Calculated properties

Ba2MnHgS4 (P4/mmm), +4.5% shear strain between [100] and [001]
functional: r2SCAN
magnetic moment: 0.55 Bohr magnetons per atom

Sr3Zr2O7 (No. 139)
functional: AM05+U
computed energy gap: 3.14 eV

cubic perovskite KNiF3 (Pm-3m), +1.5% biaxial strain in the (001) plane, other dimensions held
functional: PBE
remark: not the ground state
magnetic moment: 0.40 Bohr magnetons per atom

ordered Mg0.5Zn0.5Te (No. 156)
functional: PBE
theoretical density: 4.476 g/cm^3
mean nearest-neighbor separation: 2.716 Å
a-axis length: 4.473 Å
lattice constant c: 7.386 Å
average nearest-neighbor distance at the 4-coordinate Mg site: 2.788 Å

Au2In3Sn (R3m), +1% uniaxial strain along [1-100]
functional: PET-OMAD-S (machine-learned potential)
E(ε) − E(0): 0.231 meV/atom
uniaxial stress (tension positive): 0.326 GPa

AlB3N4 (Imm2), at 2 GPa
functional: PBE+D3(BJ)
a-axis length: 2.632 Å
b lattice parameter: 12.11 Å
lattice constant c: 4.702 Å
theoretical density: 2.559 g/cm^3
mean nearest-neighbor separation: 1.497 Å
minimum first-shell distance around B: 1.364 Å

CdHg3STe3 (No. 25), under uniaxial strain of +1.5% in the [100] direction
functional: PBE
lowest zone-centre optic mode frequency (negative when imaginary): 14.76 cm⁻¹

Sn2CGe (P-4m2)
functional: PBEsol
bulk modulus B: 78 GPa

HfNb2CN2 (P3m1), +2.25% shear strain between [1-100] and [0001]
functional: PBE
DOS near E_F (about ±0.2 eV): 0.408 states/eV per atom

TiSiO4 (No. 14), same cell size and shape as GeSiO4
functional: PBE
computed lowest direct band-gap energy E_dir: 1.656 eV

In2SiGeO7 (No. 8), under uniaxial strain of -1.6% in the [001] direction
functional: MACE-MPA-0 (machine-learned potential)
E(ε) − E(0): 1.292 meV/atom
uniaxial stress (tension positive): -1.958 GPa

ReO3-type WO3, +0.5% biaxial strain parallel to (001)
functional: PBE
remark: doubtful
reciprocal of the direction-averaged inverse hole effective mass: 1.782 m_0